DFT results

HSE06 ΔSCF on r2SCAN+rVV10 geometries run on hydroxyl-terminated monoclinic HfO2 (-111) (terminal OH: 2.3 nm⁻², bridging OH: 2.3 nm⁻², H2O: 2.3 nm⁻²), Hf atom (bonded to 4 N, and to O of the surface) of intact adsorbed Hf(NMe2)4, coverage 0.76 per nm² (remark: not checked against measurements; at best metastable, as a reacted form is lower; a bond of the surface opens; less sure for a transition metal in a compound) finished: Hf 4f7/2 core-level binding energy shift relative to hafnium bonded to 4 nitrogen atoms in gas-phase tetrakis(dimethylamido)hafnium = 0.04 eV